Formula; Symmetry; System; Theory; Remark; Result; measured
HfTa3C4; Cmmm; -; GGA-PBEsol; -; "density of states within about 0.2 eV of the Fermi level 0.297 states/eV per atom; shear modulus (Hill average) 225.1 GPa; Young's modulus (Hill average) 547.4 GPa; Poisson's ratio (Hill average) 0.216; longitudinal speed of sound in a polycrystal 6.604 km/s; transverse speed of sound in a polycrystal 3.976 km/s"; -
V4ZnAlN2; P-6m2, hexagonal; -; r²SCAN; -; density of states within about 0.2 eV of the Fermi level 0.609 states/eV per atom; -
Na2LiTlI4; Cmmm; -; r²SCAN; -; volume 34.6 Å³ per atom; -
InAl3N2Sb2; R3m, rhombohedral; -; HSE12s; -; calculated band gap 0.00 eV; -
Hf2CuB2; Cmmm, orthorhombic; -; HSE12s; -; density of states within about 0.2 eV of the Fermi level 0.314 states/eV per atom; -
GaAl3P4; P3m1, trigonal; -; LDA; -; calculated smallest direct gap 1.843 eV; -
Ba2SH2; P-3m1, trigonal; at 6 GPa; r²SCAN; without LO-TO splitting; top optical phonon 859 cm⁻¹; -
WCo2; Immm, orthorhombic; -; GGA-PBEsol; -; "density of states within about 0.2 eV of the Fermi level 1.292 states/eV per atom; mean Fermi velocity 2.574 10⁵ m/s; spin polarisation near the Fermi level -28.66 %; largest spin moment on one atom 0.455 μB"; -
Sc2TeSe; P-6m2, hexagonal; +4.5% uniaxial strain along [0001], other dimensions held; r²SCAN; -; calculated band gap 0.00 eV; -
NaCeSe2; R-3m; -; GGA-PBEsol; -; calculated band gap 0.00 eV; -
CuPt-ordered InAlP2; R3m, rhombohedral; -3% biaxial strain in the (0001) plane, other dimensions held; SCAN+rVV10; -; "energy relative to the unstrained cell 27.25 meV/atom; mean in-plane stress, positive in tension -6.667 GPa"; -
SrCaS4; P2/c, monoclinic; -; MACE-MPA-0 (machine-learned potential); -; volume 25.0 Å³ per atom; -
TiGeSi2O8; Immm, orthorhombic; -1.6% biaxial strain in the (001) plane; r2SCAN+D3(BJ); -; "lowest optical phonon at the zone centre (negative if imaginary) 120.3 cm⁻¹; mean electronic relative permittivity 4.308; long-wavelength refractive index (mean over directions) 2.076"; -
HfZrTi2Ta4Ge4; Amm2, orthorhombic; -; r2SCAN+SOC; -; volume 17.8 Å³ per atom; -
SrCaIn4O8; F-43m, cubic; -; r²SCAN; -; "density 5.758 g/cm³; mean distance to the nearest neighbour 2.212 Å; lattice constant a 9.378 Å; mean distance from the In site to its 6 nearest neighbours 2.204 Å"; -
TaZrCrRu; P4mm, tetragonal; -; LAK; -; net moment 0.22 μB per atom; -
Cd3Hg2Se2Te3; R3m, rhombohedral; -; r2SCAN+D3(BJ); -; energy of formation -0.44 eV per atom; -
La3FeIn; P4mm, tetragonal; -; r²SCAN; -; "density 6.677 g/cm³; lattice constant a 5.293 Å; lattice constant c 5.215 Å; mean distance from the In site to its 12 nearest neighbours 3.725 Å"; -
GeSi5; P3m1; -0.75% biaxial strain in the (0001) plane; r²SCAN; -; "lattice constant a 3.842 Å; lattice constant c 9.505 Å; density 2.912 g/cm³; mean distance to the nearest neighbour 2.354 Å; shortest distance from Si to its first shell of neighbours 2.348 Å; longest distance from Si to its first shell of neighbours 2.400 Å"; -
CsSnCl2Br; Cm; -; GGA-PBEsol; doubtful; static permittivity 36.8; -
zinc-blende beryllium selenide; F-43m, cubic; -; AFQMC; -; cohesive energy 4.084 eV/atom; cohesive energy = 725 kJ/mol (heats of formation)
TaIr2Cu; I4/mmm; -; TM; -; calculated band gap 0.00 eV; -
Cs2NaAlBr5F; I4mm; -; GGA-PBEsol; -; bulk modulus 20 GPa; -
Sr2Cu; Pnnm, orthorhombic; on the lattice of Sr2Au; WC; -; density of states within about 0.2 eV of the Fermi level 0.658 states/eV per atom; -